First-principles data

## RuAl(110) (clean surface), surface Ru atom (bonded to H, 6 Al and 4 Ru, and to C of the adsorbate; 0.1 Å above the adsorbate-free surface's top heavy atom) beside reacted SiMe3F (split into C2H6FSi (on Ru) and CH3 (on Ru)), areal coverage of 1.00 per square nanometer
RPBE ΔSCF on r2SCAN+rVV10 geometries results
remark: its lab check passed, but had no case like this; its calibration, in a metal, may not carry over; other products may be lower
core-level Ru 3d5/2 binding energy (from the Fermi level, calibrated to one measured line): 278.87 eV

## otherwise H-covered Si(110), band of the rock of SbH2 bonded to Si (one mode per cell) at the reacting site after the step SbH3(g) → SbH2* + H* (at two bonded surface atoms (bare Si and bare Si)), 1.3 nm² cell
r2SCAN+rVV10 results
remark: the product may have lower forms
harmonic wavenumber: 541 cm-1
harmonic wavenumber with D in place of H: 405 cm-1

## V_O in a-In-Ga-Zn-O (In:Ga:Zn = 5:1:6), S6 (162-atom structural model)
DFT-HSE06 results
remark: a learned potential made the glass; not checked against measurements; the RPA puts such levels lower in energy
transition level below conduction band (+2/0, between each charge's most stable site): -0.23 eV

## clean Ru(0001) surface, reaction MoO2Cl2 → MoOCl2* + O* at a full inhibitor layer of pyridine (bound by pyridine → pyridine*; 2.5 per nm²), 1.57 nm² surface unit cell, gas-phase pressure of 10 Pa
transition-state theory on r2SCAN+rVV10 results
remark: not checked against measurements; with estimated vibrations
log10 of the prefactor of the reaction from the adsorbed state in s⁻¹ (400 °C): 13.2
log10 of the rate constant of the reaction from the adsorbed state in s⁻¹ (400 °C): -2.4

## monoclinic P21/c ZrO2 co-doped with Mg (3.12%) and Nb (6.25%) on the cation sublattice, relaxed lattice parameters and positions (zero stress), one Zr29Nb2MgO64 SQS, no configurational averaging
DFT-HSE06 results
remark: not checked against measurements
mean optical permittivity: 4.55

## HF/α-MoO3(010) adsorption system (1.5 molecules nm⁻², initially clean surface), 1.29 nm² surface cell
r2SCAN+rVV10 results
remark: the slab may be too thin
number of broken back bonds in the cell: 0.0

## c-[C(CH2CH3)CH2CH2CH2CH2] adsorbed on CoSi2(111) with Si termination
rev-vdW-DF2 results
remark: this method missed its lab check
formation energy (against CH4(g) and H2(g)): 4.49 eV

## Mn-doped stepped Mo(321) (one dopant atom on the Mo site 4.0 Å below the surface)
BEEF-vdW on rescaled rev-vdW-DF2 geometries results
remark: the same calculation in rev-vdW-DF2 missed its lab check on pure metals; its moment differs between functionals, so its structure may too
substitution energy (Mn taken from a free Mn atom, Mo returned to solid Mo): -2.87 eV

## Cu(111) with a terrace Br coverage of 4.6 nm⁻², etch step *CuBr + *Br → CuBr2(g) (the Cu is an adatom, and takes Br from the terrace), 0.88 nm² surface cell
rev-vdW-DF2//r2SCAN+rVV10 results
remark: not checked against measurements; its electronic state is in doubt; the open-shell product is less sure; the saddle may be that of another motion
overall barrier (largest rise from any state to a later one, desorption included): 2.89 eV

## HfO2 in the tetragonal P42/nmc structure with Al replacing 6.25% of the cations, charge-balanced by vacancies on 1.56% of the O sites, Hf30Al2O63 SQS supercell, one configuration, matched to the polar phase's (001) plane at 0% biaxial strain, own lowest-energy orientation
r2SCAN+rVV10 results
remark: the tetragonal cell is distorted, and is tetragonal only on average
effective coordination number of Al: 4.0
mean bond length of Al: 1.792 Å
effective coordination number of Hf: 6.5
mean bond length of Hf: 2.124 Å
effective coordination number of O: 3.1
mean bond length of O: 2.096 Å

## reaction Ta((CH3)3CN)(N(CH3)2)2(NH2)* + H* → Ta((CH3)3CN)(N(CH3)2)(NH2)* + HN(CH3)2* on N-terminated ε-TaN(10-11)
harmonic transition-state theory on optB88-vdW//rev-vdW-DF2 results
remark: the same calculation in rev-vdW-DF2 missed its lab check on barriers
log10 of the backward rate constant in s⁻¹ (300 °C, per site at unit coverages): -4.9

## third transition state in the aqueous cleavage of the Si-O bond of SiF3-OSi(OH)3 (a cluster model of SiO2) by water (helped by HF), 3 further explicit waters, etchant at 1 mol/L, associative path; at this point: H transfer
B3LYP-D4/C-PCM results
Si-O distance (bond to the leaving group): 1.829 Å
magnitude of the imaginary frequency: 342 cm-1

## gas-phase reaction Hf(OiPr)4 + HF → HfF(OiPr)3 + iPrOH
r2SCAN-D4//PBE0-D3(BJ) results
remark: not checked against measurements; the saddle lies below the separated products; the reactants first form a complex; the barrier from the reactants' complex may be much higher
activation enthalpy at 298 K (one step, from separated reactants): -53.8 kJ/mol

## amorphous In-Ga-Zn oxide (In:Ga:Zn = 2:1:1), Ga atom (neighbours O at 1.81, 1.84, 1.90 and 2.30 Å; H at 1.69 Å; nearest metal Zn at 2.93 Å; 1.69 Å from the defect) at interstitial H (charge -1; as H on metal; nearest metals Ga at 1.7 Å, Ga at 1.7 Å, Ga at 2.8 Å, Ga at 3.1 Å and Zn at 3.3 Å)
LAK ΔSCF on r2SCAN geometries results
remark: not checked against measurements; a learned potential made the glass; usually not the lowest form at this charge; without the cell's charged background, about 0.2 eV higher per unit of positive charge
core-level Ga 2p binding-energy shift (relative to its element's mean in the defect-free film): 0.06 eV

## Ni2Al3 (P-3m1), randomly placed interstitial O atoms, 6.0 per 100 lattice sites, begun on the site that a DFT search chose
DFT-PBEsol results
remark: the interstitials may not be on their most stable site; many interstitials left their starting site; not fully relaxed
typical distance from O to the nearest O: 4.01 Å
typical distance from O to the nearest Ni: 1.94 Å
typical distance from O to the nearest Al: 1.83 Å
typical distance from Ni to the nearest Ni: 2.69 Å
typical distance from Ni to the nearest Al: 2.39 Å
typical distance from Al to the nearest Al: 2.73 Å

## gas-phase dissociative electron attachment e⁻ + HfCl2(NMe2) → HfCl(NMe2) + Cl⁻
B2GP-PLYP-D3(BJ)//ωB97X-D3(BJ) results
remark: not checked against measurements; the spin-orbit correction may lower a closed shell slightly too much
thermochemical threshold energy at 0 K: 1.71 eV